a mean-field microkinetic model on r2SCAN+rVV10//rev-vdW-DF2 (worse than guessing on published processes) gives thermal ALD of Rh on Rh(211) from Rh(acac)(cod), then O3, then H2 (doses: 10 Pa for 2 s then 100 Pa for 10 s then 100 Pa for 10 s, with 5 s purges, acac: acetylacetonate, cod: 1,5-cyclooctadiene) (remark: this model missed its lab check; every site acts as a step edge in the model; the precursor already loosens a ligand as it lands; the model has no sink for the precursor's carbon, so any that stays limits growth; saturation is unsure, as dense layers rebuild the surface; the slab's lower magnetic state isn't used; self-limited growth) a net growth per cycle (GPC) of Rh at 200 °C of 1.4 atoms/nm², a net growth per cycle (GPC) of Rh at 300 °C of 1.5 atoms/nm² and a net growth per cycle (GPC) of Rh at 400 °C of 1.4 atoms/nm².